First-principles data

We ran DFT-LDA on XeC2O4F2 (C2/m) (remark: doubtful) and found that its hole mass (harmonic mean over directions) is 2.862 m_e.